Computed values

AgI (space group I-4m2, tetragonal), V_I^{0}, under +3% of biaxial strain in the (001) plane, 32-atom cell, Ag-rich by optB86b-vdW (remark: doubtful: it includes the strain energy of another functional's geometry) → formation energy 2.68 eV
LiAlS2 (space group P3m1), neutral S-on-Li antisite, 36-atom cell, from the pure elements by WC (remark: doubtful: it includes the strain energy of another functional's geometry) → formation energy 4.40 eV
fcc Ir (space group Fm-3m, cubic), H_i^{0}, 36-atom cell, from the pure elements by PET-MAD-S 1.6 (machine-learned potential) → formation energy 1.09 eV
Ga4PN3 (space group P-43m, cubic), N_P^{0}, 64-atom cell, from the pure elements by MACE-MPA-0 (machine-learned potential) → formation energy -1.36 eV
ordered W0.5Mo0.5Se2 (space group P-6m2, hexagonal), Cu_i^{0}, 24-atom cell, from the pure elements by DFT-LDA (remark: doubtful: it includes the strain energy of another functional's geometry) → formation energy 2.25 eV
WZrSb2Cl2 (space group P-6m2, hexagonal), W_Sb^{0}, 24-atom cell, from the pure elements by PET-MAD-S 1.6 (machine-learned potential) (remark: doubtful: it includes the strain energy of another functional's geometry) → formation energy 2.07 eV
Hf3SSe5 (space group Cm, monoclinic), V_Se^{0} (site 1 of 5), 27-atom cell, from the pure elements by optB88-vdW (remark: doubtful: it includes the strain energy of another functional's geometry) → formation energy 3.58 eV
Zr3N4 (space group I41/amd, tetragonal), V_N^{0}, 28-atom cell, N-rich by DFT (PBE) → formation energy 3.01 eV
TiSn2Se6 (space group P-3m1), neutral Sn-on-Ti antisite, 36-atom cell, from the pure elements by rev-vdW-DF2 (remark: doubtful: it includes the strain energy of another functional's geometry) → formation energy 2.75 eV
ZrTi5N6 (space group C2/m, monoclinic), V_N^{0} (next to 5 Ti and 1 Zr), 36-atom cell, from the pure elements by DFT (PBEsol) → formation energy 2.80 eV
InSbSe3, V_Se^{0} (next to 4 In and 2 Sb) in a sheet, 20-atom cell, from the pure elements by DFT (PBEsol) → formation energy 1.60 eV
ordered In0.75Ga0.25Se0.75S0.25 (space group P3m1, trigonal), In_Se^{0} (site 3 of 3), 32-atom cell, from the pure elements by PBE+D3(BJ) (remark: doubtful) → formation energy 2.56 eV
Ti3Sn (space group Pm-3m, cubic), V_Sn^{0}, 32-atom cell, Sn-rich by PET-OMat-S (machine-learned potential) → formation energy 3.38 eV
In5GaAs5Sb (space group P3m1, trigonal), Ga_In^{0} (site 5 of 5), 48-atom cell, from the pure elements by WC (remark: doubtful: it includes the strain energy of another functional's geometry) → formation energy -0.14 eV
Cd4Zn2S3Se3 (space group P3m1, trigonal), V_Se^{0} (next to 4 Cd), 36-atom cell, from the pure elements by DFT (PBE) (remark: doubtful: it includes the strain energy of another functional's geometry) → formation energy 1.51 eV
CoNiSi4 (space group P4/mmm, tetragonal), Si_i^{0}, under -1% of biaxial strain in the (001) plane, 24-atom cell, from the pure elements by DFT (PBEsol) → formation energy 4.21 eV
ordered Hf0.5Zr0.5SiO4 (space group I-4m2, tetragonal), O_i^{0}, 36-atom cell, from the pure elements by DFT (PBEsol) → formation energy 2.27 eV
ordered Sn0.25Si0.25Ge0.5 (space group I-42d, tetragonal), V_Si^{0}, under -3% of biaxial strain in the (001) plane, 32-atom cell, from the pure elements by DFT (PBEsol) → formation energy 1.53 eV
SiO2 (space group Ima2), neutral O vacancy (site 3 of 3), 36-atom cell, Si-rich by DFT (PBEsol) → formation energy 1.08 eV
WSeTe, V_Te^{0} in a sheet, 36-atom cell, from the pure elements by MACE-MPA-0 (machine-learned potential) → formation energy 1.15 eV
wurtzite InP (space group P63mc), neutral P-on-In antisite, 36-atom cell, P-rich by DFT (PBEsol) → formation energy 1.73 eV
Ga2AlAs3 (space group Cm, monoclinic), V_As^{0} (next to 1 Al and 3 Ga), 30-atom cell, from the pure elements by PET-OMat-S (machine-learned potential) → formation energy 3.15 eV
ordered Ga0.2Al0.8P (space group Imm2, orthorhombic), Ga_P^{0} (next to 4 Al), 30-atom cell, from the pure elements by PBEsol+D3 (remark: doubtful: it includes the strain energy of another functional's geometry) → formation energy 3.73 eV
GeSi4C (space group P3m1, trigonal), V_Si^{0} (site 4 of 4), 24-atom cell, from the pure elements by DFT (PBEsol) → formation energy 0.99 eV
Ti2C (space group Fd-3m), neutral C vacancy, 24-atom cell, C-rich by DFT (PBEsol) → formation energy 3.07 eV
Cs2AgInBr3Cl3 (space group Fmm2, orthorhombic), In_i^{0}, 30-atom cell, from the pure elements by DFT (r2SCAN) → formation energy 1.62 eV
GaAl3N4 (space group P-43m), neutral Al vacancy, 32-atom cell, from the pure elements by DFT (PBEsol) → formation energy 9.45 eV
CdI2-type FeI2, H_i^{0}, 24-atom cell, I-rich by optB88-vdW (remark: doubtful: it includes the strain energy of another functional's geometry) → formation energy 0.98 eV
LaPd2Sb2 (space group P4/nmm), neutral O interstitial, 30-atom cell, from the pure elements by AM05 (remark: doubtful: it includes the strain energy of another functional's geometry) → formation energy -1.75 eV
β-Si3N4, V_N^{0} (site 2 of 2), 28-atom cell, N-rich by MACE-MPA-0 (machine-learned potential) → formation energy 4.79 eV
face-centered cubic Pd, Pd_i^{0}, 27-atom cell, from the pure elements by MEAM (force field) → formation energy 7.10 eV
ordered Sn0.75Ge0.25O2 (space group Immm, orthorhombic), V_O^{0} (site 3 of 3), 24-atom cell, from the pure elements by DFT (PBE) → formation energy 3.70 eV